First-principles data

DFT-r2SCAN predicts that Sc$_{3}$Pd$_{4}$Zn (#166) has an average Sc Bader charge of 1.62 e, an average Pd Bader charge of -1.25 e and an average Zn Bader charge of 0.16 e.

r2SCAN+rVV10 gives stannic sulfide (SnS$_{2}$) (#194) an average Bader volume of Sn of 14.3 Å3 and an average Bader volume of S of 30.1 Å3.

DFT-r2SCAN gives LiLa$_{3}$GeS$_{7}$ (#173) a bulk modulus B$_{0}$ of 64 GPa.

DFT-r2SCAN predicts that lithium triniobate (LiNb$_{3}$O$_{8}$) (#15) has a second-order elastic constant C$_{46}$ of 13.6 GPa.

DFT-r2SCAN predicts that iridium-193 Mössbauer spectra of La$_{2}$Mg$_{4}$IrPt (#38) has an Ir isomer shift relative to Ir metal of 1.72 mm/s.

r2SCAN+rVV10 predicts that Bi$_{3}$Sb$_{2}$ (#8) has a second-order elastic constant C$_{44}$ of 20.7 GPa, a second-order elastic constant C$_{55}$ of 20.9 GPa, a second-order elastic constant C$_{66}$ of 30.6 GPa, a second-order elastic constant C$_{15}$ of 13.6 GPa, a second-order elastic constant C$_{25}$ of -13.5 GPa and a second-order elastic constant C$_{35}$ of 0.2 GPa.

DFT-r2SCAN predicts that SrAu3Ge3 (P21/m) has an E$_{form}$ of -0.26 eV atom⁻¹.

r2SCAN+U gives MgFeP4O12 (C2/c) a 3d orbital population per Fe atom (occupied states) of 6.2, a band center ε_3d − E$_{VBM}$ of occupied Fe states of -3.03 eV, a 3p orbital population per P atom (occupied states) of 1.0, a band center ε_3p − E$_{VBM}$ of occupied P states of -7.20 eV, a 2p orbital population per O atom (occupied states) of 4.9 and a band center ε_2p − E$_{VBM}$ of occupied O states of -4.85 eV.